## La3ZrSb5 [P63/mcm]
r2SCAN+rVV10 results
EFG Vzz (La): 2.55 ×10²¹ V/m²
EFG asymmetry (La): 0.09
magnitude of the La quadrupole coupling constant: 12.7 MHz
position of the highest-frequency peak in the lanthanum NQR spectrum: 2.72 MHz
EFG Vzz (Zr): -6.61 ×10²¹ V/m²
EFG asymmetry (Zr): 0.00

## orthorhombic BeGeCl4 [No. 63]
r2SCAN+rVV10 results
electron effective mass parallel to the layers: 0.56 m_0
conduction-band density-of-states effective mass: 2.6 m_0
effective density of states in the conduction band at 300 K: 1.1e+20 per cm³
energy separation between the two lowest conduction bands: 0.00 eV
hole effective mass mp*: 1.1 m_0
in-plane hole mass: 0.78 m_0

## tetragonal spinel Zn2GeO4
r²SCAN results
energy separation between the two highest valence bands: 0.00 eV

## orthorhombic ScNi4Ga2 [No. 69]
r²SCAN results
bare Drude plasma energy: 4.12 eV
lowest bare plasma energy over all polarisations: 3.58 eV
lowest volume plasmon energy Ep: 15.75 eV
−ε1/ε2 at 633 nm: 0.16
opaque-surface solar absorptance α_sol: 39 %
visible transmittance T_vis at a film thickness of 10 nm: 32 %

## triclinic Nb2SiTe4 [No. 2]
r2SCAN+rVV10 results
bandgap pressure coefficient αP: -18.9 meV/GPa
computed band-gap deformation potential dE_g/d ln V: 0.57 eV
computed change in the smallest direct energy gap per unit volumetric strain: 0.45 eV
incompressibility K: 30.1 GPa

## hexagonal YRh3Zn2 [No. 191]
r²SCAN results
average Bader volume of Y: 15.8 Å3
average Bader volume of Rh: 19.4 Å3
average Bader volume of Zn: 12.6 Å3

## MgIr5Ga4 [P4/mmm]
r²SCAN results
distance between the nearest iridium and gallium atoms: 2.55 Å
distance between the nearest magnesium and iridium atoms: 2.70 Å

## orthorhombic TiPd3Au2 [No. 65]
r²SCAN results
DOS at the Fermi level (SOC included): 0.48 per eV per atom

## orthorhombic La4Y3 [No. 71]
r²SCAN results
cell volume per atom: 37 Å³/atom

## NbBrCl3 [C2/m]
r2SCAN+rVV10 results
enthalpy of formation: -1.5 eV per atom

## orthorhombic TaIrPd2 [No. 38]
r²SCAN results
remark: metallic, and in good metals electrons carry most of the heat
B/G: 2.48
longitudinal wave velocity: 5.02 km/s
speed of sound (transverse waves): 2.57 km/s
Debye sound velocity vD: 2.88 km/s
characteristic Debye temperature Θ: 347 K
minimum phonon thermal conductivity: 0.93 W m⁻¹ K⁻¹

## tetragonal Ag2InBS4 [No. 82]
r²SCAN results
magnitude of the B quadrupole coupling constant: 0.016 MHz
position of the highest-frequency peak in the boron NQR spectrum: 0.008 MHz
EFG Vzz (S): 9.79 ×10²¹ V/m²
EFG asymmetry (S): 0.88
magnitude of the S quadrupole coupling constant: 16.4 MHz
position of the highest-frequency peak in the sulfur NQR spectrum: 9.22 MHz

## monoclinic La6Au2C [No. 14]
r²SCAN results
Fermi-level density of states: 0.87 per eV per atom

## tetragonal SrMgAgGe2 [No. 119]
r²SCAN results
bare Drude plasma energy: 4.29 eV
lowest bare plasma energy over all polarisations: 3.92 eV
lowest volume plasmon energy Ep: 13.18 eV
opaque-surface solar absorptance α_sol: 53 %
visible transmittance T_vis at a film thickness of 10 nm: 32 %
width of the energy range where the principal components of Re ε differ in sign: 0.15 eV

## LaNiIn [Pnma]
r²SCAN results
number of electrons in occupied 5s states per In atom: 1.1
centroid of the occupied In 5s PDOS (EF = 0): -5.96 eV
number of electrons in occupied 5p states per In atom: 2.2
centroid of the occupied In 5p PDOS (EF = 0): -2.40 eV

## trigonal Ce2AmO6 [No. 164]
r²SCAN results
magnetic moment per atom: 0.6 μ_B/atom